At the r²SCAN on HSE06 geometries level, a defect pair of a Ti-on-Al substitution and an interstitial H atom (Ti_Al–H_i) in AlN (charge -1, spin 1/2, about Cs symmetry, nucleus: Al with 4 N at 1.83 to 1.91 Å, 3.17 Å from the atom with the most spin, mean of 2 alike) (remark: the isotropic part lacks core polarization) shows an isotropic ²⁷Al hyperfine coupling a of 29.0 MHz and an axial ²⁷Al hyperfine coupling b (A∥ = a + 2b) of 1.58 MHz. At the r²SCAN on HSE06 geometries level, a Be-on-Al substitution (Be_Al) in α-Al2O3 (R-3c) (charge +1, spin 1, about C1 symmetry, nucleus: Al with 6 O at 1.83 to 1.99 Å, 1.87 Å from the atom with the most spin) (remark: the isotropic part lacks core polarization) shows an isotropic ²⁷Al hyperfine coupling a of -12.3 MHz and an axial ²⁷Al hyperfine coupling b (A∥ = a + 2b) of 0.53 MHz.